Task: estimate the HSE06 result for a Si dangling bond (backed by two Si and one Ge, a model of the Pb1 centre) near the interface of SiO2/Si0.5Ge0.5(001) strained to Si (1.0 Å into the Si0.5Ge0.5 from interface 1, total charge -1, reaction: Si-H + H in a bond of the channel → bare Si + H2) (remark: one path at one site in one model; the bonds that change differ from those named; the products have a lower arrangement; this method missed its lab check).
Answer: energy of the final state relative to the neutral dangling bond alone, H2 in the gas and an electron at the conduction edge of Si0.5Ge0.5 -0.02 eV

Task: estimate the r2SCAN on r2SCAN+rVV10 geometries result for a C atom (bonded to 2 O and C) of intact adsorbed acetic acid on fluorinated w-ZnO(10-10), 11.9 F nm⁻² (areal coverage of 0.75 per square nanometer) (remark: the surface is metastable, as it has a lower form; less sure, as electrons probably drifted into a level that the hole pulls down).
Answer: Bader charge of C (with the core hole, counting its charge) 0.45 e and adsorbate's gain of Bader electrons with the core hole (which overstates the charge transfer) 0.26

Q: What does binary-encounter-Bethe (BEB) theory on G0W0 levels//ωB97X-D3(BJ) give for gaseous Hnacnac (name: N,N'-dimethyl-2,4-pentanediimine (enamine)) (remark: not checked against measurements)?
A: The total electron-impact ionization cross section at 50 eV is 23.4 Å², the total electron-impact ionization cross section at 70 eV is 24.7 Å², the total electron-impact ionization cross section at 100 eV is 23.9 Å², the total electron-impact ionization cross section at 200 eV is 18.9 Å², the total electron-impact ionization cross section at 500 eV is 11.0 Å² and the total electron-impact ionization cross section at 1000 eV is 6.66 Å².

Q: What does RPBE//r2SCAN+rVV10 give for the etch reaction HfF4(s) + 4 H2O(g) → Hf(OH)4(g) + 4 HF(g) of bulk HfF4 [C2/c] (remark: only r2SCAN+rVV10 has a lab check's verdict)?
A: The overall reaction energy per atom removed is 2.87 eV.

Task: estimate the r2SCAN+rVV10 result for an m-ZrO2 (001) slab in vacuum (P21/c, 6 cation layers) (bare 2×1 supercell of 54 Å² with 1 Ti substituting for Zr, dopants in cation layer 2 from the surface) (remark: not checked against measurements).
Answer: solution energy (taking up rutile TiO2 and giving off monoclinic ZrO2) 0.052 eV per Ti and change on doping in the vacuum-level step (face near the dopants minus far face) 0.03 eV

Task: estimate the LAK with a full core hole on r2SCAN geometries result for an O atom (of a hydroxyl; neighbours Ga at 1.88 Å (which has 4 O), In at 2.14 Å (6 O); H at 0.973 Å; 0.97 Å from the defect) at interstitial H (charge +1; as a hydroxyl; nearest metals Ga at 2.4 Å, Ga at 2.6 Å, In at 2.7 Å, Ga at 2.9 Å and Ga at 3.6 Å) in a-In-Ga-O (cation ratio In:Ga = 1:5) (convolved with a 1 eV broadening function, energies calibrated on the observed peak of ZnO) (remark: not checked against measurements; a learned potential made the glass).
Answer: peak cross-section of the O K-edge absorption (1st of 2 peaks) 1.79 Mb and peak cross-section of the O K-edge absorption (2nd of 2 peaks) 0.85 Mb

Q: What does RPBE on rescaled r2SCAN geometries give for an added helium atom in amorphous Ru50Ta50 (one model cell, minimum-energy site, neighbouring Ta (1.89, 2.22 Å) and Ru (2.37 Å), no ZPE) (remark: not checked against measurements; a learned potential made the glass)?
A: The solution energy at the most stable site (per atom, from He gas) is 2.96 eV.

Task: estimate the HSE06 ΔSCF result for a Si atom (bonded to 3 O at 1.60 to 1.61 Å and 1 F at 1.60 Å; bonded to the added F; 2.6 Å into the amorphous SiO2 from the interface at the Si face (0001) of 4H-SiC) at an O vacancy with added F (charge 0; spin moment 1 μB; 1.0 Å into the amorphous SiO2 from the interface at the Si face (0001) of 4H-SiC) in a stack of SiO2 on the (0001) and (000-1) surfaces of 4H-SiC (remark: atoms' shifts narrowly missed their lab check; one small model of the interface; the mean of any spin-split line; the frozen core made Si's shifts 12% too large in test molecules; includes this model's interface dipole).
Answer: core-level Si 2p binding-energy shift (relative to the mean line inside the 4H-SiC without the defect) 3.09 eV

Q: What does LAK ΔSCF on r2SCAN geometries give for an O atom (neighbours Ga at 1.87 Å (which has 5 O), Ga at 2.06 Å (5 O), In at 2.24 Å (5 O), In at 2.51 Å (6 O)) in a-In-Ga-O (cation ratio In:Ga = 1:2) (quenched sample no. 5, free of defects) (remark: not checked against measurements; a learned potential made the glass)?
A: The core-level O 1s binding-energy shift (relative to its element's mean in the defect-free film) is -0.25 eV.

Q: What does PBEsol ΔSCF on r2SCAN+rVV10 geometries give for a surface Cu atom (bonded to 9 Cu, and to S of the adsorbate; 0.1 Å above the adsorbate-free surface's top heavy atom; one of 2 alike) beside intact adsorbed Me2S2 on bare Cu(111) (coverage 1.14 per nm²) (remark: its lab check passed, but had no case like this; at best metastable, as a reacted form is lower)?
A: The core-level Cu 2p3/2 binding energy (from the Fermi level, calibrated to one measured line) is 932.86 eV and the core-level Cu 2p3/2 binding-energy shift (relative to the substrate's own line) is 0.05 eV.

Task: estimate the r2SCAN+rVV10 result for a surface Al atom (bonded to 3 O, and to F of the adsorbate; 0.5 Å above the adsorbate-free surface's top heavy atom) beside the adsorbed product of the step WF5* → WF4* + F* (earlier: WF6 dissociates at its bond to F) on bare (0001) surface of α-Al2O3 (areal coverage of 0.73 per square nanometer) (remark: the product may have lower forms).
Answer: shortest bond length Al-O 1.77 Å, longest bond length Al-O 1.78 Å and bond length Al-F (to the adsorbate) 1.66 Å

Task: estimate the optB88-vdW//rev-vdW-DF2 result for the reaction MoCp2Cl2* → MoCp2Cl* + Cl* on Mo(110) precovered with 24.0 B per nm² (lateral cell area: 1.75 nm²) (remark: the same calculation in rev-vdW-DF2 missed its lab check on clean surfaces' barriers; the search may have missed a lower arrangement of the layer).
Answer: activation barrier from the adsorbed reactant 0.35 eV and energy of the transition state relative to the gas-phase reactant -1.78 eV

Q: What does r²SCAN give for F bound to the Si vacancy in NiSi2 [Fm-3m, no. 225] (F coordinated by 1 Si and 1 Ni, vacancy formation energy included, F from HF releasing H2, removed Si referenced to elemental Si) (remark: not checked against measurements)?
A: The solution energy (without zero-point energy) is 1.58 eV and the solution energy (with zero-point energy) is 1.52 eV.

Q: What does GGA-PBEsol give for polar orthorhombic (Pca21) ZrO2 with Sc on 3.12% of the cation sites and H on 1.56% of the anion sites (fully relaxed Zr31ScO63H supercell, one special quasi-random structure) (remark: not checked against measurements)?
A: The Hill bulk modulus is 206 GPa and the Hill shear modulus is 102 GPa.

Task: estimate the transition-state theory on RPBE with PBEsol's prefactor result for Bi_1 on Ru(10-10) (remark: the same calculation in r2SCAN+rVV10 missed its lab check on barriers; the program warned about an electronic state; the slab's magnetism may be an artefact).
Answer: rate per path of hopping in the easiest direction (25 °C) 9.4e+07 s⁻¹, rate per path of hopping in the easiest direction (100 °C) 7.8e+08 s⁻¹, rate per path of hopping in the easiest direction (250 °C) 8.6e+09 s⁻¹ and rate per path of hopping in the easiest direction (400 °C) 3.3e+10 s⁻¹

Q: What does DD-r2SCAN give for Ru on Ge's site in rutile GeO2 [P42/mnm] (net spin 2 μB at charge 0 and 1 μB at charge -1) (remark: such values missed their lab check)?
A: The vertical emission energy if radiative (electron capture at charge 0) is 0.76 eV, the vertical photoionization energy (electron release from charge -1) is 2.32 eV, the vertical emission energy if radiative (hole capture at charge -1) is 2.68 eV and the vertical photoionization energy (hole release from charge 0) is 4.24 eV.